Q: What does DFT-r2SCAN give for AlIn4P3Sb2 in I-4m2?
A: The average volume per atom is 28.2 A^3/atom.

Q: What does r2SCAN+D3(BJ) give for C2H6N10O2 in P-1 ((001) biaxial strain, ε = -2%)?
A: The ΔE vs. the undeformed cell is 1.578 meV atom⁻¹ and the average of the two in-plane principal stresses (tension taken as positive) is -1.562 GPa.

Task: estimate the GLLB-SC result for Pb4MgSSe4 in I4/m (at 1.5 GPa).
Answer: electron effective mass 0.23 mₑ

Task: estimate the vdW-DF-cx result for ReNb in Cmmm.
Answer: DOS near EF (about ±0.2 eV) 0.586 states/eV per atom and mean Fermi velocity ⟨vF⟩ 7.131 10⁵ m/s

Q: What does DFT-HSE06 give for HgZn2SSe2 in Cmc2_1?
A: The calculated Eg^dir is 1.660 eV and the reciprocal of the direction-averaged inverse hole effective mass is 0.334 mₑ.

Task: estimate the mBEEF result for SnIn2GeP4 in Fmm2 (-1.5% biaxial strain in the (001) plane).
Answer: DOS near EF (about ±0.2 eV) 0.106 states/eV per atom

Q: What does DFT-HSE06 give for ZrLa2N2Se2 in I4/mmm?
A: The length of lattice vector a is 4.280 Å, the cell parameter along the c axis is 15.36 Å, the mass per unit volume is 6.549 g/cm³ and the average nearest-neighbor distance is 2.490 Å.

Q: What does DFT-r2SCAN give for PtNiW2 in Pmmm?
A: The DOS near EF (about ±0.4 eV) is 0.732 states/eV per atom.

Q: What does DFT (LDA) give for Sn2NiCuAg4 in Pm (+1% [100] uniaxial strain)?
A: The calculated E_gap is 0.00 eV.

Q: What does DFT-PBEsol give for Sc4InN5 in I4/m?
A: The lowest zone-centre optic mode frequency (negative when imaginary) is 166.0 cm-1, the average ε∞ is 10.07 and the isotropically averaged refractive index n(λ → ∞) is 3.174.

Q: What does PBE0-1/3 give for thortveitite-type In2Ge2O7 in C2/m (-1.2% biaxial strain in the (100) plane)?
A: The calculated Eg^dir is 5.553 eV.
In the lab, unstrained In2Ge2O7 (C2/m) shows a band gap of 4.43 eV.

Q: What does PET-OMat-S (machine-learned potential) give for Fe3Zn2Ge in R-3m?
A: The average volume per atom is 13.5 A^3/atom.

Q: What does AM05 give for HfBi2PbO6 in R3 (same cell size and shape as CaBi2HfO6)?
A: The calculated E_gap is 2.02 eV.

Q: What does HISS give for TaMnSe3 in P2_1/m?
A: The calculated E_gap is 0.00 eV.

Q: What does DFT-r2SCAN give for Zr2B3 in Cmcm (+2% strain along the [001] axis, no transverse cell relaxation)?
A: The average nearest-neighbor distance is 2.130 Å, the shortest center-to-vertex distance in the B coordination polyhedron is 1.837 Å and the longest B–X distance (X = first-shell neighbor) is 1.883 Å.

Q: What does DFT-HSE06 give for Zn2HgMgTe4 in Fmm2?
A: The average volume per atom is 31.7 A^3/atom.

Q: What does DFT-PBEsol give for Zr3NbFe2 in P4/mmm?
A: The elastic stiffness coefficient c33 is 206.6 GPa, the elastic stiffness coefficient c44 is 52.95 GPa, the Poisson's ratio (Voigt–Reuss–Hill average) is 0.350, the longitudinal sound velocity vl (polycrystalline) is 5.325 km s⁻¹, the polycrystalline transverse sound velocity is 2.557 km s⁻¹ and the Debye temperature from elastic constants is 334.5 K.

Q: What does PET-MAD-S 1.6 (machine-learned potential) give for Y2Ru3Cu in R-3m?
A: The bulk modulus is 135 GPa.

Task: estimate the MS2 result for Li7Pt in Fm-3m ((001) biaxial strain, ε = +3%) (remark: doubtful: the k-mesh, or the interpolation on it, may be too coarse).
Answer: DOS near EF (about ±0.2 eV) 0.362 states/eV per atom

Q: What does CHGNet 0.3.0 (machine-learned potential) give for Sc2AsTe in R-3m (+1% uniaxial strain along [11-20])?
A: The average volume per atom is 23.3 A^3/atom.

Q: What does DFT (LDA) give for Hg2SSe in Pmmn (remark: doubtful)?
A: The DOS near EF (about ±0.2 eV) is 0.473 states/eV per atom.

Task: estimate the rMS-RPBEl result for SnMo6Ge in P4/mmm.
Answer: formation enthalpy 0.16 eV atom⁻¹

Task: estimate the DFT-r2SCAN result for AlNi4Hf2Mg in P-31m.
Answer: average volume per atom 14.5 A^3/atom

Q: What does DFT-HSE06 give for GaSc2N3 in Cmcm (+3% biaxial strain in the (100) plane)?
A: The calculated Eg^dir is 2.592 eV.